Computed values

In2AuCa8 (C2/m, No. 12) by r2SCAN => average Bader volume of Ca 18.9 Å3, average Bader volume of Au 68.0 Å3, average Bader volume of In 68.0 Å3